When hexagonal AuFe<sub>4</sub>GeC<sub>2</sub> (space group P-6m2) is calculated with rMS-RPBEl, the N(E) within ~0.2 eV of E<sub>F</sub> is 0.534 states/eV per atom, the spin polarisation in the vicinity of the Fermi level is -57.97 % and the maximum spin magnetic moment on a single atom is 1.796 μ_B.
We ran PBEsol on tetragonal RhTa (space group P4/nmm) and found that its N(E) within ~0.2 eV of E<sub>F</sub> is 0.858 states/eV per atom.
We ran LDA on cubic Cu<sub>7</sub>Zn (space group Fm-3m) and found that its N(E) within ~0.2 eV of E<sub>F</sub> is 0.307 states/eV per atom.
We ran PBEsol on rhombohedral TaTi<sub>3</sub>C<sub>2</sub>N<sub>2</sub> (space group R-3m) ((10-10)-plane biaxial strain: +0.75%) and found that its N(E) within ~0.2 eV of E<sub>F</sub> is 0.352 states/eV per atom, its strain energy is 2.093 meV per atom and its ⟨σ<sub>∥</sub>⟩ (tension positive) is 4.596 GPa.
We ran LDA on rhombohedral CoMn<sub>3</sub>Hf<sub>2</sub> (space group R-3m) and found that its N(E) within ~0.2 eV of E<sub>F</sub> is 1.363 states/eV per atom, its spin polarisation in the vicinity of the Fermi level is -10.18 % and its maximum spin magnetic moment on a single atom is 0.242 μ_B.
We ran r²SCAN on CdZr3O (space group Cmcm) and found that its N(E) within ~0.2 eV of E<sub>F</sub> is 0.561 states/eV per atom, its arithmetic mean of the Voigt and Reuss shear moduli is 70.08 GPa, its Hill-averaged Young's modulus is 178.4 GPa, its Poisson's ratio (Hill) is 0.273, its v<sub>L</sub> (polycrystal) is 5.533 km s⁻¹ and its transverse elastic wave velocity in the polycrystal is 3.093 km s⁻¹.
We ran OFR2 on orthorhombic ordered PbGe<sub>0.75</sub>Sn<sub>0.25</sub> (space group Amm2) (at 1 GPa) and found that its N(E) within ~0.2 eV of E<sub>F</sub> is 0.197 states/eV per atom.
We ran HSE12s on CrB-type ScSi ((100) plane strained biaxially by +3%, remaining dimensions unchanged) and found that its N(E) within ~0.2 eV of E<sub>F</sub> is 0.429 states/eV per atom and its Fermi velocity averaged over the Fermi surface is 5.615 10⁵ m/s.
When tetragonal IrSe<sub>2</sub> (space group P4<sub>2</sub>/mnm) is calculated with LDA, the N(E) within ~0.2 eV of E<sub>F</sub> is 1.092 states/eV per atom.
We ran PBEsol on PuFe3B2 (space group P6/mmm) (remark: doubtful) and found that its N(E) within ~0.2 eV of E<sub>F</sub> is 1.435 states/eV per atom, its spin polarisation in the vicinity of the Fermi level is 69.73 %, its arithmetic mean of the Voigt and Reuss shear moduli is 125.8 GPa, its Hill-averaged Young's modulus is 318.9 GPa, its elastic stiffness c11 is 379.3 GPa and its elastic stiffness c12 is 137.9 GPa.
When SrY2S3 (space group P-3m1) (started as P-3m1 (form 2)) is calculated with PBEsol, the N(E) within ~0.2 eV of E<sub>F</sub> is 0.330 states/eV per atom and the ΔE relative to P-3m1 (form 1) is -3.190 meV per atom.
We ran BEEF-vdW on tetragonal PbAlAgTe<sub>4</sub> (space group I-4) and found that its N(E) within ~0.2 eV of E<sub>F</sub> is 0.226 states/eV per atom.